Calculated properties

Within DFT (r2SCAN), the (113) surface of Ba2YInSe5 (Cmc21) (remark: may be polar) is found to have a surface formation energy of 0.53 J m-2.
The (111) facet of orthorhombic Ga$_{4}$Ba$_{5}$Se$_{10}$ (Cmme, no. 67) was studied in DFT (r2SCAN) (remark: perhaps lowered by a distortion), where its surface formation energy equals 0.38 J m-2.